CH2C(O)CCHCHC adsorbed on Rh(211) was studied in rev-vdW-DF2, where its shortest bond from adsorbate C to surface Rh equals 1.99 Å, its shortest bond from adsorbate O to surface Rh equals 2.10 Å, its longest C-C bond length within the adsorbate equals 1.48 Å and its C-O bond length within the adsorbate equals 1.29 Å.